Calculated properties

We ran TASK on r2SCAN geometries on Re-doped InGaZnO4 (R3m, 11.1% of Zn sites substituted, 1.4×10²¹ cm⁻³) (crystal with Ga and Zn on separate layers, periodic array of neutral dopants, at the pristine r2SCAN lattice, dopant site point group 1, spin-orbit coupling not included) (remark: not checked against measurements; another form is close in energy, and other methods may prefer it) and found that its computed mean energy of the fourth-lowest majority-spin impurity band in the gap (above the valence band edge) is 2.19 eV, its computed bottom of the fourth-lowest majority-spin impurity band in the gap (above the valence band edge) is 2.13 eV, its computed top of the fourth-lowest majority-spin impurity band in the gap (above the valence band edge) is 2.24 eV, its filling of the fourth-lowest majority-spin impurity band in the gap is 100 %, its share on Re of the fourth-lowest majority-spin impurity band in the gap is 64 % and its share on Re's neighbors of the fourth-lowest majority-spin impurity band in the gap is 25 %.